At the ωB97X-D3(BJ) level, gaseous SbH2(NiPr2) (name: (diisopropylamido)dihydridoantimony) shows a Hirshfeld charge on the Sb atom of 0.26 e, a least positive Hirshfeld charge on one lone H on the central Sb of -0.08 e, a most positive Hirshfeld charge on one lone H on the central Sb of -0.07 e and a Hirshfeld charge on the diisopropylamido ligand of -0.12 e.